We ran DFT-r2SCAN on the (100) surface of Sr2In3Bi2 in C2/m (11.2 Å film) (remark: doubtful: it includes the strain energy of another functional's geometry) and found that its surface energy is 0.38 J/m^2.
When the (1 0 1) facet of Hf5Fe4Pd in P4/mmm (9.1 Å thick film) is calculated with HSE12s (remark: doubtful: it includes the strain energy of another functional's geometry), the surface energy is 1.26 J/m^2.
We ran MS0 on the (100) surface of CaPtAl in P4/nmm (4.2 Å film) (remark: doubtful: it includes the strain energy of another functional's geometry) and found that its surface energy is 1.06 J/m^2.
When the (1 0 0) facet of Al2S3 (aluminum sulfide) in C2/m (14.9 Å thick film) is calculated with LAK (remark: doubtful: it includes the strain energy of another functional's geometry), the surface energy is 0.19 J/m^2.
We ran DFT-HSE06 on the (1 1 0) facet of Ag2Cu in P4/nmm (8.0 Å thick film) (remark: doubtful: it includes the strain energy of another functional's geometry) and found that its surface energy is 0.93 J/m^2.
We ran DFT (LDA) on the (10-11) facet of ThSi2 (thorium disilicide) in P6/mmm (10.7 Å thick film) (remark: doubtful: it includes the strain energy of another functional's geometry) and found that its surface energy is 1.19 J/m^2.
When the (100) surface of Ga3NAsSb in Imm2 (7.5 Å film) is calculated with HISS (remark: doubtful: it includes the strain energy of another functional's geometry), the surface energy is 0.37 J/m^2.
When the (100) surface of CoNbGe2 in P4/nmm (5.5 Å film) is calculated with DFT-HSE06 (remark: doubtful: it includes the strain energy of another functional's geometry), the surface energy is 2.16 J/m^2.
When the (1 1 0) facet of Ir4Co in I4/m (12.6 Å thick film) is calculated with SevenNet-l3i5 (machine-learned potential), the surface energy is 3.19 J/m^2.
When the (11-20) surface of LaPtPdIn in R3m (9.2 Å film) is calculated with rev-vdW-DF2 (remark: doubtful: it includes the strain energy of another functional's geometry), the surface energy is 1.22 J/m^2.
When the (101) surface of Cr2Rh3Zn in P4/mmm (8.5 Å film) is calculated with vdW-DF-C09 (remark: doubtful: it includes the strain energy of another functional's geometry), the surface energy is 2.80 J/m^2.
We ran DFT-HSE06 on the (1 0 0) facet of IrCo5Ni in I4mm (3.8 Å thick film) (remark: doubtful: it includes the strain energy of another functional's geometry) and found that its surface energy is 2.08 J/m^2.
We ran CHGNet 0.3.0 (machine-learned potential) on the (1 0 0) facet of RuWO5 in Pmma (5.8 Å thick film) and found that its surface energy is 0.46 J/m^2.
When the (1 1 0) facet of In2SeS in Pmn21 (3.8 Å thick film) is calculated with HSE12 (remark: doubtful: it includes the strain energy of another functional's geometry), the surface energy is 0.26 J/m^2.
We ran DFT-PBEsol on the (0 1 0) facet of Ag2In in Pnma (8.4 Å thick film) and found that its surface energy is 0.92 J/m^2.
When the (1 1 0) facet of Ti5Pt4Pd in P4/mmm (7.9 Å thick film) is calculated with r2SCAN+D3(BJ)-ATM+SOC (remark: doubtful: it includes the strain energy of another functional's geometry), the surface energy is 2.39 J/m^2.
We ran TM on the (0 0 1) facet of face-centered cubic platinum (9.8 Å thick film) and found that its surface energy is 2.47 J/m^2. Experimentally, Pt (Fm-3m) has a mean surface energy of 2.28 J/m² (at the melting point).
We ran PET-OMat-S+D3(BJ) (machine-learned potential) on the (1 0 0) facet of orthorhombic silver indium selenide (7.3 Å thick film) and found that its surface energy is 0.40 J/m^2.
We ran DFT-PBEsol on the (1 0 0) facet of IrB (iridium monoboride) in Cmcm (4.0 Å thick film) and found that its surface energy is 2.67 J/m^2.
We ran PET-OMat-S (machine-learned potential) on the (11-20) surface of PtNiF2 in R-3m (7.0 Å film) and found that its surface energy is 0.73 J/m^2.
We ran optB88-vdW on the (0 1 0) facet of SiS2 (silicon disulfide) in Pna21 (11.6 Å thick film) (remark: doubtful: it includes the strain energy of another functional's geometry) and found that its surface energy is 0.73 J/m^2.
We ran HISS+SOC on the (100) surface of MgAuZn2 in I4/mmm (10.1 Å film) (remark: doubtful: it includes the strain energy of another functional's geometry) and found that its surface energy is 1.11 J/m^2.
We ran DFT (LDA) on the (1 1 0) facet of ZnO (zinc oxide) in I4cm (4.5 Å thick film) (remark: doubtful: it includes the strain energy of another functional's geometry) and found that its surface energy is 1.22 J/m^2.
When the (10-10) surface of VNi3 in P63/mmc (8.5 Å film) is calculated with DFT (LDA) (remark: doubtful: it includes the strain energy of another functional's geometry), the surface energy is 2.79 J/m^2.
We ran SevenNet-l3i5+D3(BJ) (machine-learned potential) on the (1 0 0) facet of GaMoO4F in P4/nmm (10.2 Å thick film) and found that its surface energy is 0.51 J/m^2.
When the (110) surface of TaNbW2 in P4/mmm (11.3 Å film) is calculated with vdW-DF3-opt1 (remark: doubtful: it includes the strain energy of another functional's geometry), the surface energy is 3.09 J/m^2.
We ran DFT-r2SCAN on the (100) surface of FeCo5Zn2 in I4/mmm (5.9 Å film) (remark: doubtful: it includes the strain energy of another functional's geometry) and found that its surface energy is 2.15 J/m^2.
When the (0 1 0) facet of Mg2Cd2STe3 in Cm (4.4 Å thick film) is calculated with DFT-PBEsol, the surface energy is 0.30 J/m^2.
When the (11-20) surface of Y3AuZn2 in P-3m1 (12.5 Å film) is calculated with DFT-r2SCAN, the surface energy is 1.12 J/m^2.
When the (100) surface of K4AgCl5 in I4 (19.1 Å film) is calculated with PET-MAD-S 1.6 (machine-learned potential), the surface energy is 0.21 J/m^2.
We ran N12 on the (010) surface of CaMgNi2In4 in Amm2 (8.4 Å film) (remark: doubtful: it includes the strain energy of another functional's geometry) and found that its surface energy is 1.07 J/m^2.
We ran HISS on the (1 1 0) facet of BaCuAs in I41md (7.8 Å thick film) (remark: doubtful: it includes the strain energy of another functional's geometry) and found that its surface energy is 0.61 J/m^2.